* the reaction HCOOH* → COOH* + H* on Ru(10-15) precovered with 8.9 O per nm², 1.35 nm² cell: rev-vdW-DF2 (remark: this method missed its lab check on clean surfaces' barriers; the layer rearranges into a higher form than its reference, and a lower one may exist; the search may have missed a lower arrangement of the layer) E_TS − E_IS, with the adsorbed reactant as initial state 0.99 eV, E_a,rev (from separately adsorbed products) 0.67 eV
* elementary step SiCl4* → SiCl3* + Cl* on C54-phase TiSi2(111) (Si termination) with Cl pre-adsorbed at 10.3 per nm², surface cell area 1.36 nm²: r2SCAN+rVV10//rev-vdW-DF2 (remark: the same calculation in rev-vdW-DF2 missed its lab check on clean surfaces' barriers; the surface itself rearranges; the layer rearranges into a lower form than its reference; an adsorbed state may be short-lived; the layer has a lower arrangement that the search missed; the barrier may be too high, as the path starts above the reactants' lowest state; counts from the reactant's rearranged layer; the top may be too high, as its layer is in a higher form than the reactant's; may include a further rebuilding of the surface; the barrier may be too low, as DFT didn't follow the whole path) E_TS − E_IS, with the adsorbed reactant as initial state 2.35 eV
* fragmentation of surface-bound Al(CH3CH(CH2)CH3)F into AlF and CH3CH(CH2)CH3 adsorbates on the aluminum-terminated (100) facet of NiAl: r2SCAN+rVV10//rev-vdW-DF2 (remark: the same calculation in rev-vdW-DF2 missed its lab check; the saddle has no imaginary mode on a rigid slab; the barrier may be too low, as DFT didn't follow the whole path) E_TS − E_IS, with the adsorbed reactant as initial state 0.44 eV
* reaction Rh(acac)(cod)* → Rh(CH3C(O)CHC(CH2)O)(cod)* + H* on Rh(111) precovered with 15.9 Zn per nm², 1.57 nm² cell, acac: acetylacetonate, cod: 1,5-cyclooctadiene: rev-vdW-DF2 (remark: this method missed its lab check on clean surfaces' barriers) E_TS − E_IS, with the adsorbed reactant as initial state 1.37 eV, saddle-point energy with respect to the gaseous reactant 0.54 eV
* reaction Ir(C2H4)2(Cp)* → Ir(cyclo[CCHCHCHCH])(C2H4)2* + H* on Ir(111) precovered with 5.6 CO per nm², surface cell area 1.61 nm²: optB88-vdW//rev-vdW-DF2 (remark: the same calculation in rev-vdW-DF2 missed its lab check on clean surfaces' barriers) E_TS − E_IS, with the adsorbed reactant as initial state 0.47 eV
* reaction Al(hfac)I2* → Al(hfac)I* + I* on Al/Cu-terminated θ-CuAl2(101), hfac: hexafluoroacetylacetonate: r2SCAN+rVV10//rev-vdW-DF2 (remark: the same calculation in rev-vdW-DF2 missed its lab check) E_TS − E_IS, with the adsorbed reactant as initial state 0.10 eV, saddle-point energy with respect to the gaseous reactant -1.97 eV
* SiH3N(CH3)2* → SiH2N(CH3)2* + H* on Ni/Si-terminated NiSi(111) with 0.6 iPr-dad per nm², 1.54 nm² cell, iPr-dad: 1,4-diisopropyl-1,4-diazabutadiene: RPBE//rev-vdW-DF2 (remark: an adsorbed state may be short-lived) E_TS − E_IS, with the adsorbed reactant as initial state 0.07 eV